Formula	Symmetry	Case	Theory	Lowest zone-center optical phonon frequency (negative if imaginary) [cm⁻¹]
Ag2BaS4Sn	I222	uniaxial [010] strain of -2.4%	HSE06	33.79
Ga3Al3TeSe2S3	P31m	+1% biaxial strain in the (0001) plane	HSE06+D3(BJ)	67.50